Simulation summary

ωB97X-D3(BJ) run on gaseous BCl2(NC4H8), name: dichloro(pyrrolidino)borane finished: B Hirshfeld charge = 0.15 e, Hirshfeld charge on each Cl atom = -0.10 e, Hirshfeld charge on the pyrrolidino ligand = 0.05 e
ωB97X-D3(BJ) run on gaseous BH(iPr)2, name: diisopropylborane finished: B Hirshfeld charge = 0.16 e, Hirshfeld net atomic charge of the lone H substituent at the central B = -0.07 e, Hirshfeld charge on each isopropyl ligand = -0.04 e